{"formula": "Fe2Se3O9", "sg": "P63/m", "case": "neutral point defect H(i), 28-atom cell, from the pure elements", "xc": "rSCAN", "remark": "not the ground state; doubtful: it includes the strain energy of another functional's geometry", "defect formation enthalpy ΔHf [eV]": -0.37}